formula	symmetry	theory	cell volume per atom [Å3/atom]
Zr2Ta2C3	C2/m	r2SCAN meta-GGA	14